Calculated properties

Compound	Case	Method	Remark	Result
the reaction Mo(C2H4)Br3* → MoBr3* + C2H4* on Mo(110)	-	harmonic transition-state theory on rev-vdW-DF2	this method missed its lab check on barriers; a lower path, on which other bonds change too, may exist; a reactant or product has no intact minimum; further bonds break past the saddle	log10 of the forward rate constant in s⁻¹ at 200 °C 3.3; log10 of the forward rate constant in s⁻¹ at 300 °C 4.9; log10 of the forward rate constant in s⁻¹ at 400 °C 6.0
reaction Ru(hfac)* + H* → Ru* + Hhfac* on Ru(0001)	Hhfac: hexafluoroacetylacetone (enol), hfac: hexafluoroacetylacetonate	harmonic transition-state theory on r2SCAN+rVV10//rev-vdW-DF2	the same calculation in rev-vdW-DF2 missed its lab check on barriers; the saddle is only one stage's, and another may be higher; the barrier may be far too high, as the path may not begin at the reactant's lowest pose; DFT didn't follow the whole path	log10 of the forward rate constant in site⁻¹ s⁻¹ at 200 °C and unit coverages -7.6; log10 of the forward rate constant in site⁻¹ s⁻¹ at 300 °C and unit coverages -3.8; log10 of the forward rate constant in site⁻¹ s⁻¹ at 400 °C and unit coverages -1.2; log10 of the reverse rate coefficient in s⁻¹ per surface site at 300 °C, for unit coverages of the reacting species 1.2
the reaction CH3CCHC(CH2)O* → CH3CCHCCH2* + O* on Al-terminated θ-CuAl2(001)	-	harmonic transition-state theory on optB88-vdW//rev-vdW-DF2	the same calculation in rev-vdW-DF2 missed its lab check on barriers	log10 of the forward rate constant in s⁻¹ at 200 °C 5.4; log10 of the forward rate constant in s⁻¹ at 300 °C 6.9; log10 of the forward rate constant in s⁻¹ at 400 °C 8.0; log10 of the reverse rate coefficient in s⁻¹ per surface site at 300 °C, for unit coverages of the reacting species -6.4
surface decomposition of CH3CH2CH2* to CH3CHCH2* + H* on the Si termination of TiSi2(111) in the C54 phase	-	harmonic transition-state theory on optB88-vdW//rev-vdW-DF2	the same calculation in rev-vdW-DF2 missed its lab check on barriers	log10 of the forward rate constant in s⁻¹ at 200 °C 0.7; log10 of the forward rate constant in s⁻¹ at 300 °C 2.9; log10 of the forward rate constant in s⁻¹ at 400 °C 4.4; log10 of the reverse rate coefficient in s⁻¹ per surface site at 300 °C, for unit coverages of the reacting species 6.5
SiHF2* → SiHF* + F* on Rh(211)	-	harmonic transition-state theory on optB88-vdW//rev-vdW-DF2	the same calculation in rev-vdW-DF2 missed its lab check on barriers; only an estimate, as no saddle converged; further bonds break past the saddle	log10 of the forward rate constant in s⁻¹ at 200 °C 4.5; log10 of the forward rate constant in s⁻¹ at 300 °C 5.9; log10 of the forward rate constant in s⁻¹ at 400 °C 6.9; log10 of the reverse rate coefficient in s⁻¹ per surface site at 300 °C, for unit coverages of the reacting species 7.5
IrF5* → IrF4* + F* on Ir(211)	-	harmonic transition-state theory on optB88-vdW//rev-vdW-DF2	the same calculation in rev-vdW-DF2 missed its lab check on barriers	log10 of the forward rate constant in s⁻¹ at 200 °C 11.7; log10 of the forward rate constant in s⁻¹ at 300 °C 11.9; log10 of the forward rate constant in s⁻¹ at 400 °C 12.1; log10 of the reverse rate coefficient in s⁻¹ per surface site at 300 °C, for unit coverages of the reacting species 4.2
the reaction SiCl(CH3)2* → SiClCH3* + CH3* on Co(0001)	-	harmonic transition-state theory on r2SCAN+rVV10//rev-vdW-DF2	the same calculation in rev-vdW-DF2 missed its lab check on barriers	log10 of the forward rate constant in s⁻¹ at 200 °C 6.9; log10 of the forward rate constant in s⁻¹ at 300 °C 7.8; log10 of the forward rate constant in s⁻¹ at 400 °C 8.5; log10 of the reverse rate coefficient in s⁻¹ per surface site at 300 °C, for unit coverages of the reacting species 7.2
the reaction cyclo[CH(CH2CH3)CH2CH2CH2CH2]* → cyclo[C(CH2CH3)CH2CH2CH2CH2]* + H* on Ni(111)	-	harmonic transition-state theory on RPBE//rev-vdW-DF2	the reactant is unbound in this method, so this means little	log10 of the forward rate constant in s⁻¹ at 200 °C -1.1; log10 of the forward rate constant in s⁻¹ at 300 °C 1.2; log10 of the forward rate constant in s⁻¹ at 400 °C 2.9
the reaction Al(N(CH3)2)2* → Al(N(CH3)2)* + N(CH3)2* on Al-terminated γ-TiAl(110)	-	harmonic transition-state theory on RPBE//rev-vdW-DF2	-	log10 of the forward rate constant in s⁻¹ at 200 °C 4.4; log10 of the forward rate constant in s⁻¹ at 300 °C 6.2; log10 of the forward rate constant in s⁻¹ at 400 °C 7.5; log10 of the reverse rate coefficient in s⁻¹ per surface site at 300 °C, for unit coverages of the reacting species 12.0
the reaction C2H2* → 2 CH* on Si-terminated NbSi2(10-12)	-	harmonic transition-state theory on r2SCAN+rVV10//rev-vdW-DF2	the same calculation in rev-vdW-DF2 missed its lab check on barriers	log10 of the forward rate constant in s⁻¹ at 200 °C 3.9; log10 of the forward rate constant in s⁻¹ at 300 °C 5.5; log10 of the forward rate constant in s⁻¹ at 400 °C 6.7; log10 of the reverse rate coefficient in s⁻¹ per surface site at 300 °C, for unit coverages of the reacting species 1.9; log₁₀ of the surface reaction probability per collision from the gas phase at 300 °C 0.0
bond scission in SiFI3* yielding SiFI2* + I* on hexagonal MoSi2(10-11) terminated by Si atoms	-	harmonic transition-state theory on rev-vdW-DF2	this method missed its lab check on barriers	log10 of the forward rate constant in s⁻¹ at 200 °C 7.2; log10 of the forward rate constant in s⁻¹ at 300 °C 8.2; log10 of the forward rate constant in s⁻¹ at 400 °C 8.8; log₁₀ of the surface reaction probability per collision from the gas phase at 300 °C -3.6
splitting of chemisorbed CH3NH into adsorbed CH3N and a hydrogen adatom on Si-terminated NiSi2(111)	-	harmonic transition-state theory on RPBE//rev-vdW-DF2	-	log10 of the forward rate constant in s⁻¹ at 200 °C -5.5; log10 of the forward rate constant in s⁻¹ at 300 °C -2.4; log10 of the forward rate constant in s⁻¹ at 400 °C -0.2; log10 of the reverse rate coefficient in s⁻¹ per surface site at 300 °C, for unit coverages of the reacting species 7.3